Simulation summary

[HSE06 on r2SCAN+rVV10 geometries] interstitial O at the 180° domain wall on (010) in polar orthorhombic (Pca21) HfO2, with the tetragonal pattern kept and the polar layers in register, charge -2, defect at (0, 0, 0.5) of the non-polar parent's cell, one defect per 53 Å² of wall, wall moving with oxygen staying in its cation tetrahedron (remark: not checked against measurements): barrier to domain-wall motion in the defect-free reference, same wall area = 0.254 eV
[HSE06 on r2SCAN+rVV10 geometries] Y_Hf at the 180° domain wall on (010) in polar orthorhombic HfO2 (space group Pca2_1), with the tetragonal pattern reversed and the polar layers in register, which is locally Pbca, charge -1, defect at (0, 0, 0) of the non-polar parent's cell, one defect per 53 Å² of wall, wall moving with oxygen staying in its cation tetrahedron (remark: not checked against measurements): barrier to domain-wall motion in the defect-free reference, same wall area = 1.934 eV
[r2SCAN+rVV10] Al_Hf–V_O complex at the 180° (100) domain wall in orthorhombic Pca2_1 HfO2, with the tetragonal pattern reversed and the polar layers in register, charge +1, defect at (0, 0, 0) and (0.25, -0.25, -0.25) of the non-polar parent's cell, 3-fold O site, one defect per 51 Å² of wall, wall moving with oxygen crossing the cation plane (remark: not checked against measurements): barrier to domain-wall motion in the defect-free reference, same wall area = 0.097 eV
[r2SCAN on r2SCAN+rVV10 geometries] substitutional Yb atom occupying the Li site at the (11-20) wall between 180° domains in R3c LiNbO3, the Y wall, charge +2, defect at (0.25, 0.25, 0.25) of the non-polar parent's rhombohedral cell, one defect per 82 Å² of wall (remark: not checked against measurements): barrier to domain-wall motion in the defect-free reference, same wall area = 0.214 eV
[PBEsol on r2SCAN+rVV10 geometries] Y_Hf–V_O complex at the 180° (100) domain wall in orthorhombic Pca2_1 Hf0.5Zr0.5O2, with the tetragonal pattern kept and the polar layers in register, cations ordered in planes that alternate along c, charge +1, defect at (0, 0, 0) and (0.25, -0.25, -0.25) of the non-polar parent's cell, 3-fold O site, one defect per 51 Å² of wall, wall moving with oxygen staying in its cation tetrahedron (remark: not checked against measurements; depends on the cell's width): barrier to domain-wall motion in the defect-free reference, same wall area = 0.294 eV
[LDA on r2SCAN+rVV10 geometries] Sr_Hf–V_O complex at the 180° (010) domain wall in orthorhombic Pca2_1 HfO2, with the tetragonal pattern reversed and the polar layers in register, which is locally Pbca, charge 0, defect at (0, 0, 0) and (0.25, -0.25, -0.25) of the non-polar parent's cell, 3-fold O site, one defect per 53 Å² of wall, wall moving with oxygen crossing the cation plane (remark: not checked against measurements): barrier to domain-wall motion in the defect-free reference, same wall area = 0.840 eV
[HSE06 on r2SCAN+rVV10 geometries] La_Hf–V_O defect pair at a 90° head-to-tail domain wall on the (011) plane of ferroelectric Hf0.5Zr0.5O2 (Pca21), a twin that exchanges b and c, by the operation (a,c,b), cations ordered in planes that alternate along a, charge +1, defect at (0, 0, 0) and (0.25, -0.25, -0.25) of the non-polar parent's cell, 3-fold O site, one defect per 75 Å² of wall, wall moving with oxygen staying in its cation tetrahedron (remark: not checked against measurements): barrier to domain-wall motion in the defect-free reference, same wall area = 0.041 eV
[PBEsol on r2SCAN+rVV10 geometries] O_N substitutional defect at the 180° DW on (10-10) in wz-AlN, the zigzag inversion boundary IDB*, charge +1, one defect per 93 Å² of wall, wall moving held flat (remark: not checked against measurements): barrier to domain-wall motion in the defect-free reference, same wall area = 2.868 eV
[HSE06 on r2SCAN+rVV10 geometries] Li_Zn substitutional defect at the 180° DW on (11-20) in wz-ZnO, the armchair inversion boundary, charge -1, one defect per 116 Å² of wall, wall moving held flat (remark: not checked against measurements): barrier to domain-wall motion in the defect-free reference, same wall area = 0.965 eV
[r2SCAN on r2SCAN+rVV10 geometries] H_O at the 180° domain wall on (010) in polar orthorhombic HfO2 (space group Pca2_1), with the tetragonal pattern kept and the polar layers in register, charge +1, defect at (0.25, 0.25, 0.25) of the non-polar parent's cell, 4-fold O site, one defect per 53 Å² of wall, wall moving with oxygen staying in its cation tetrahedron (remark: not checked against measurements): barrier to domain-wall motion in the defect-free reference, same wall area = 0.282 eV
[r2SCAN+rVV10] S in place of N at the 180° domain wall on (10-10) in wurtzite AlN, the zigzag inversion boundary IDB*, charge +1, one defect per 93 Å² of wall, wall moving held flat (remark: not checked against measurements): barrier to domain-wall motion in the defect-free reference, same wall area = 3.109 eV
[r2SCAN+rVV10] La_Hf–V_O complex at the 180° (010) domain wall in orthorhombic Pca2_1 HfO2, with the tetragonal pattern reversed and the polar layers in register, which is locally Pbca, charge +1, defect at (0, 0, 0) and (0.25, -0.25, -0.25) of the non-polar parent's cell, 3-fold O site, one defect per 53 Å² of wall, wall moving with oxygen crossing the cation plane (remark: not checked against measurements): barrier to domain-wall motion in the defect-free reference, same wall area = 0.826 eV
[r2SCAN on r2SCAN+rVV10 geometries] a vacancy of Ga paired with O in place of N at the 180° domain wall on (21-30) in wurtzite GaN, an IDB* with a kink every 2½ cells, whose step moves those kinks, charge -2, defect at (0.333, 0.667, 0) and (-0.333, 0.333, 0) of the non-polar parent's cell, one defect per 87 Å² of wall (remark: not checked against measurements): barrier to domain-wall motion in the defect-free reference, same wall area = 1.135 eV
[r2SCAN+rVV10] Ti_Al substitutional defect at the 180° DW on (21-30) in wz-AlN, an IDB* with a kink every 2½ cells, whose step moves those kinks, charge +1, one defect per 82 Å² of wall (remark: not checked against measurements): barrier to domain-wall motion in the defect-free reference, same wall area = 1.025 eV
[PBEsol on r2SCAN+rVV10 geometries] Sc_Al–V_N complex at the 180° (21-30) domain wall in wurtzite AlN, an IDB* with a kink every 2½ cells, whose step moves those kinks, charge +1, defect at (0.333, 0.667, 0) and (0.333, 0.667, 0.5) of the non-polar parent's cell, one defect per 82 Å² of wall (remark: not checked against measurements): barrier to domain-wall motion in the defect-free reference, same wall area = 0.940 eV
[LDA on r2SCAN+rVV10 geometries] Mg in place of Al at the 180° domain wall on (21-30) in wurtzite AlN, an IDB* with a kink every 2½ cells, whose step moves those kinks, at +4% biaxial strain across the polar axis, charge -1, one defect per 83 Å² of wall (remark: not checked against measurements): barrier to domain-wall motion in the defect-free reference, same wall area = 0.598 eV